Computed values

With r2SCAN + Landauer transport, we obtain for the (331) twin boundary in C54 TiSi2 (with a the shortest axis and c the longest) (remark: this method missed its lab check on pure metals' clean boundaries) a resistance-area product of 1.89 fΩ m², an average probability of electron reflection of 55.2 % and an area-normalised Landauer conductance, G/A of 0.2922 ×10¹⁵ S/m².
Calculations on the asymmetric 52.2° grain boundary (3 -4 0)/(2 -11 10) (Σ75) in fcc Rh with PBEsol + Landauer transport (remark: the same calculation in r2SCAN missed its lab check) yield a resistance-area product of 0.423 fΩ m², an average electron reflection coefficient, incident from the (3 -4 0) grain of 49.8 %, an average electron reflection coefficient, incident from the (2 -11 10) grain of 49.2 % and an area-normalised Landauer conductance, G/A of 1.169 ×10¹⁵ S/m².
With LAK + Landauer transport, we obtain for the (323) twin in C11b-type WSi<sub>2</sub> (remark: the same calculation in r2SCAN missed its lab check on pure metals' clean boundaries; sensitive to the cell, as the crystal has few channels) a resistance-area product of 17.2 fΩ m², an average probability of electron reflection of 70.3 % and an area-normalised Landauer conductance, G/A of 0.04080 ×10¹⁵ S/m².
With PBEsol + Landauer transport, we obtain for the Σ87 (11 -7 2)[11-2] symmetric tilt grain boundary in bcc Ta (remark: the same calculation in r2SCAN missed its lab check; may depend on the cell's size) a resistance-area product of 0.716 fΩ m², an average probability of electron reflection of 55.9 % and an area-normalised Landauer conductance, G/A of 0.7811 ×10¹⁵ S/m².
Calculations on the Σ11 (332)[1-10] symmetric tilt grain boundary in bcc Mo with PBEsol + Landauer transport (remark: the same calculation in r2SCAN missed its lab check) yield a resistance-area product of 0.887 fΩ m², an average probability of electron reflection of 52.5 % and an area-normalised Landauer conductance, G/A of 0.5919 ×10¹⁵ S/m².
With PBEsol + Landauer transport, we obtain for the N-terminated rock-salt TiN(111) / MnP-type NiSi(010) junction (listed from the bottom up, matched at 15:4 surface cells, strained by up to 3%, each crystal's close-packed rows turned from the last one's by 6°) (remark: the same calculation in r2SCAN missed its lab check on sharp joins of pure metals; an idealized interface) a resistance-area product of 2.60 fΩ m², an average electron backscattering probability at the interface for incidence from the lower TiN of 80.1 %, an average reflection probability of electrons arriving from the overlying NiSi of 55.6 % and an area-normalised Landauer conductance, G/A of 0.2604 ×10¹⁵ S/m².
Calculations on the Σ21 (4-21)[11-2] symmetric tilt grain boundary in rock-salt TiC with LAK + Landauer transport (remark: the same calculation in r2SCAN missed its lab check on pure metals' clean boundaries) yield a resistance-area product of 11.8 fΩ m², an average probability of electron reflection of 79.4 % and an area-normalised Landauer conductance, G/A of 0.06730 ×10¹⁵ S/m².
With LAK + Landauer transport, we obtain for the fcc Cu(111) / 7.5 S atoms per nm² / fcc Cu(111) junction (listed from the bottom up, close-packed rows parallel, the two leads twinned) (remark: the same calculation in r2SCAN missed its lab check on sharp joins of pure metals; an idealized interface; a lower structure may exist) a resistance-area product of 0.945 fΩ m², an average probability of electron reflection of 51.4 % and an area-normalised Landauer conductance, G/A of 0.5436 ×10¹⁵ S/m².
With LAK + Landauer transport, we obtain for the Σ51 (551)[1-10] symmetric tilt grain boundary in CsCl-type RhAl (remark: the same calculation in r2SCAN missed its lab check on pure metals' clean boundaries) a resistance-area product of 3.23 fΩ m², an average probability of electron reflection of 56.4 % and an area-normalised Landauer conductance, G/A of 0.1747 ×10¹⁵ S/m².
Calculations on the fcc Cu/fcc Rh (110) interface (bottom layer named first, 9:8 surface-cell coincidence, residual strain ≤ 0.1%, close-packed rows at 19° to those of the preceding crystal) with PBEsol + Landauer transport (remark: the same calculation in r2SCAN missed its lab check; an idealized interface) yield a resistance-area product of 0.662 fΩ m², a mean electron reflectivity seen from the lower Cu of 34.8 %, a mean electron reflection probability for incidence from the upper Rh of 66.8 % and an area-normalised Landauer conductance, G/A of 0.7673 ×10¹⁵ S/m².
Calculations on the Σ93 (825)[11-2] symmetric tilt grain boundary in fcc Ir with LAK + Landauer transport (remark: the same calculation in r2SCAN missed its lab check) yield a resistance-area product of 0.692 fΩ m², an average probability of electron reflection of 58.0 % and an area-normalised Landauer conductance, G/A of 0.8372 ×10¹⁵ S/m².
With r2SCAN + Landauer transport, we obtain for the bcc Mo(110) / about 7 Å of melt-quenched MoO2 / fcc Rh(111) junction (mean of 3 small samples, listed from the bottom up, matched at 14:15 surface cells, strained by up to 1.7%, each crystal's close-packed rows turned from the last one's by 11°) (remark: this method missed its lab check on sharp joins of pure metals; a learned potential made the glass) a resistance-area product of 10.7 fΩ m².